DFT results

a reorganized amorphous HfO<sub>2</sub> surface with F after removal of 3.3 O/nm² and addition of 2 F in place of each (periodic surface cell, 1.20 nm² in area) was studied in r2SCAN+rVV10 (remark: a rebuilt layer, which a real surface needn't reach; one patch of a glass that a learned potential made; the slab may be too thin), where its valence band maximum of the slab's upper half relative to vacuum equals -8.93 eV and its lowest empty level of the top half of the slab, measured from vacuum equals -3.75 eV.
Within r2SCAN+rVV10, initially bare β-Si3N4(10-10), after replacing 2 N by 3 O at 0.8 places per nm² (1.32 nm² cell) (remark: a rebuilt layer, which a real surface needn't reach) is found to have a valence band maximum of the slab's upper half relative to vacuum of -5.55 eV and a lowest empty level of the top half of the slab, measured from vacuum of -3.27 eV.
HBr-covered AlN(10-10) (4.3 HBr/nm², initially bare) (periodic surface cell, 0.93 nm² in area) was studied in r2SCAN+rVV10, where its valence band maximum of the slab's upper half relative to vacuum equals -7.28 eV and its lowest empty level of the top half of the slab, measured from vacuum equals -3.09 eV.
hydroxylated anatase TiO<sub>2</sub>(001) at 4.7 terminal OH per 100 Å² after adsorbing 6.2 HF per 100 Å² (periodic surface cell, 1.28 nm² in area) was studied in r2SCAN+rVV10 (remark: a rebuilt layer, which a real surface needn't reach), where its valence band maximum of the slab's upper half relative to vacuum equals -7.37 eV and its lowest empty level of the top half of the slab, measured from vacuum equals -4.70 eV.